First-principles data

crystal & case & method & remark & ¹¹⁵In A$_{iso}$, averaged over the 7 sites where that atom is In [MHz] & minimum isotropic ¹¹⁵In hyperfine coupling constant among 7 sites where that atom is In [MHz] & ¹¹⁵In isotropic hyperfine constant A$_{iso}$ (highest of the 7 sites at which that atom is In) [MHz] & 1σ scatter of the indium-115 isotropic hyperfine interaction over 7 sites where that metal is In [MHz] & ¹¹⁵In isotropic hfc, mean over 3 sites where it bonds to 3 O [MHz] & ¹¹⁵In isotropic hfc, mean over 4 sites where it bonds to 4 O [MHz] \\
\hline
amorphous In-Ga oxide (In:Ga = 1:1) & metal with the most spin at an O vacancy holding one H (charge 0; with one electron trapped on metals) & r²SCAN & not checked against measurements; a learned potential made the glass; this method's Ga and In couplings were 30 to 70% too small in two measured radicals; the isotropic part lacks core polarization; such forms are almost never the stable ones; some sites may ionize in a larger cell; some sites have a separate and much higher structure than the next lower charge's & 5556 & 2786 & 7643 & 1949 & 5062 & 5927 \\